Q: What does HSE06 give for ScGaInYN4 (Pm)?
A: The average volume per atom is 15 Å^3/atom.

Q: What does LDA give for CrAg3 (I4/mmm, #139)?
A: The density of states N(E) averaged over approximately EF ± 0.4 eV is 0.330 states/eV per atom and the maximum spin magnetic moment on a single atom is 3.561 μ_B.

Q: What does LDA (VWN) give for Ru3Ge (Fm-3m, #225) (in the Fe3Ge lattice)?
A: The net spin moment is 0.0 μ_B/atom.

Task: estimate the HSE12 result for TiAg2Al5 (I4/mmm, #139).
Answer: average volume per atom 16 Å^3/atom